Simulation summary

We ran DFT (PBEsol) on indium gallium aluminum antimonide (InGaAlSb3) in Cm, monoclinic and found that its G_Hill is 26.45 GPa, its E_VRH is 67.30 GPa, its VRH Poisson's ratio is 0.272, its calculated Vickers hardness (empirical relation) is 3.994 GPa and its polycrystalline longitudinal sound velocity is 4.032 km s⁻¹. We ran DFT-LDA on hexagonal CrSi2 (+4.5% uniaxial strain along [11-20]) and found that its strain-induced change in total energy is 26.20 meV per atom and its σ (uniaxial, tension positive) is 15.52 GPa. We ran PET-OMat-S (machine-learned potential) on ZnBeAsH in P3m1 and found that its frequency of the highest optical mode at Γ in the computed cell is 1569 cm-1. When Ni4AuAl3 intermetallic in P4/mmm, tetragonal is calculated with DFT-LDA, the average DOS within approximately ±0.2 eV of the Fermi level is 0.446 states/eV per atom. We ran DFT (r2SCAN) on Hg4S2SeTe in Cm, monoclinic and found that its cell parameter a is 16.07 Å, its b is 4.355 Å, its lattice parameter c is 7.471 Å, its D_calc is 7.663 g/cm³, its mean NN distance is 2.606 Å and its angle β between the conventional lattice vectors a and c is 117.2 deg. When Ba5Bi2OTe in P4/mmm, tetragonal is calculated with hybrid DFT (HSE06), the heat of formation is -1.67 eV atom⁻¹. When Rb3Br2Cl in Cmcm, orthorhombic (on the lattice of Cs3Br2Cl) is calculated with DFT (PBEsol), the theoretical E_g^dir is 3.995 eV. We ran DFT (PBEsol) on Th4N4BrCl3 in I4mm, tetragonal and found that its bulk modulus is 87 GPa. We ran DFT-LDA on Zr2MoPd intermetallic in Fm-3m, cubic (remark: doubtful) and found that its average Fermi velocity is 4.115 10⁵ m/s. We ran optB88-vdW on Ti3Cu4Sn2 in P-62m and found that its heat of formation is -0.11 eV atom⁻¹. We ran SevenNet-l3i5 (machine-learned potential) on Ti3ReNi2 intermetallic in P4/mmm, tetragonal (remark: doubtful: it relaxed to a cell whose proportions differ from the given one's by over 8%) and found that its cell volume per atom is 14.1 Å3/atom. When ZnIn2SiN4 in I-42m, tetragonal (on the lattice of ZnIn2GeN4) is calculated with PBE0, the theoretical E_g^dir is 2.769 eV.